Computed values

When carbon-doped cubic BN (space group F-43m), 6.25% N-site substitution, 5.3×10²¹ cm⁻³ (regular array of uncharged dopant atoms, r2SCAN-optimized cell of the undoped host, site point group -43m) is calculated with r2SCAN (remark: not checked against measurements), the average bond length around C is 1.573 angstrom, the C offset from the regular lattice position is 0.00 angstrom and the mean radius R_1 of the replaced atom's first coordination shell in the dopant-free host is 1.563 angstrom. We ran r2SCAN on r2SCAN+rVV10 geometries on a Cl atom (bonded to Ta; Cl-Ta 2.26 Å) of intact adsorbed TaCl5 on pristine p(2×2)-reconstructed Ge(100) with buckled dimers (adsorbed at an areal density of 0.78/nm²) (remark: less sure, as electrons probably drifted into a level that the hole pulls down) and found that its net Bader charge of the core-ionized chlorine atom, core-hole charge included is 0.10 e and its screening electrons gained by the adsorbate with the core hole (Bader count, which overstates charge transfer) is 0.36.